[Zr(C$_{7}$H$_{4}$O$_{3}$)(H$_{2}$O)$_{6}$]²⁺ dissolved in water, square antiprismatic, singlet, ligand bound by 1 carboxyl O and 1 phenolic O; ligand, in any protonation state: salicylate
functional: ωB97M-V/SMD//B3LYP-D4 with no outer waters
WBO(Zr–O, ligand phenolic): 0.79
Wiberg bond index (WBI) for Zr–O(carboxyl): 0.61
lowest Zr–H2O bond order (Wiberg): 0.30
largest Zr–water Wiberg bond order: 0.39